| Compound | Symmetry | Case | observed | Method | Remark | Electron affinity χ [eV] |
|---|---|---|---|---|---|---|
| MgCdSSe (110) surface | P4/mmm | 10.9 Å thick film | - | r2SCAN | - | 4.59 |
| MgMn2Cl6 | C2/m | sheet, 2 layers | - | HSE06 | not the ground state | 3.10 |
| MgTiO3 | P-1 | (100) surface, 20.1 Å film | - | PBEsol | - | 2.11 |
| Ga₂Al₂NP₃ (11-20) surface | P3m1 | 9.2 Å thick film | - | SCAN+rVV10 | - | 3.71 |
| HfO2 | Pmn21 | (100) surface, 8.5 Å film | HfO2 (phase not stated): electron affinity = 2.7 eV | HSE12s | - | 1.74 |
| TlSe-type InGaTe₂ (100) surface | - | 16.5 Å thick film | - | HSE06 | - | 4.80 |
| Cs₂HOCl | - | (010) thin film, about 9 Å thick, orientation given in the ordered crystal's axes, with potassium in place of the outermost cesium | - | N12 | - | 1.41 |
| MnPt₂Se₆ | C2/m | nanosheet, number of layers: 2 | - | HSE06 | - | 5.05 |